Pd7Ti in No. 139 was studied in WC, where its D(E) averaged from about 0.2 eV below to about 0.2 eV above EF equals 0.882 states/eV per atom.

Within HSE06, HfO8Sn3 in No. 71 is found to have a computed VBM–CBM gap of 3.55 eV.